First-principles data

Sc6As2PS3 (C2/m) | r2SCAN | EFG Vzz (As): 0.42 ×10²¹ V/m² | EFG asymmetry parameter η at the As site: 0.23 | magnitude of e²qQ/h at the As site: 3.16 MHz | highest NQR transition frequency for As: 1.59 MHz | EFG Vzz (P): 0.29 ×10²¹ V/m² | EFG asymmetry parameter η at the P site: 0.36
CrAgGeS3 (Cmcm) | r2SCAN | EFG Vzz (Ge): -9.79 ×10²¹ V/m² | EFG asymmetry parameter η at the Ge site: 0.26 | magnitude of e²qQ/h at the Ge site: 46.4 MHz | highest NQR transition frequency for Ge: 7.69 MHz
SrIr2Ga3 (Cmcm) | r2SCAN | EFG Vzz (Sr): -4.76 ×10²¹ V/m² | EFG asymmetry parameter η at the Sr site: 0.63 | magnitude of e²qQ/h at the Sr site: 35.1 MHz | highest NQR transition frequency for Sr: 5.65 MHz
ordered NiSb0.5As1.5 (Pm) | r2SCAN | EFG Vzz (Sb): 9.66 ×10²¹ V/m² | EFG asymmetry parameter η at the Sb site: 0.92 | magnitude of e²qQ/h at the Sb site: 127 MHz | highest NQR transition frequency for Sb: 34.0 MHz
Y2MgZn2 (P4/mbm) | r2SCAN | EFG Vzz (Y): -4.93 ×10²¹ V/m² | EFG asymmetry parameter η at the Y site: 0.80 | EFG Vzz (Mg): 1.03 ×10²¹ V/m² | EFG asymmetry parameter η at the Mg site: 0.00 | magnitude of e²qQ/h at the Mg site: 4.94 MHz | highest NQR transition frequency for Mg: 1.48 MHz
Sc2Pt3 (Fdd2) | r2SCAN | EFG Vzz (Sc): -1.41 ×10²¹ V/m² | EFG asymmetry parameter η at the Sc site: 0.48 | magnitude of e²qQ/h at the Sc site: 7.52 MHz | highest NQR transition frequency for Sc: 1.57 MHz
PdCaO3 (Imma) | r2SCAN | EFG Vzz (Ca): -3.18 ×10²¹ V/m² | EFG asymmetry parameter η at the Ca site: 0.45 | magnitude of e²qQ/h at the Ca site: 3.14 MHz | highest NQR transition frequency for Ca: 0.659 MHz
BaMo(PO4)2 (P-3) | r2SCAN+U | EFG Vzz (Ba): 9.53 ×10²¹ V/m² | EFG asymmetry parameter η at the Ba site: 0.00 | magnitude of e²qQ/h at the Ba site: 54.4 MHz | highest NQR transition frequency for Ba: 27.2 MHz | EFG Vzz (Mo): 14.1 ×10²¹ V/m² | EFG asymmetry parameter η at the Mo site: 0.00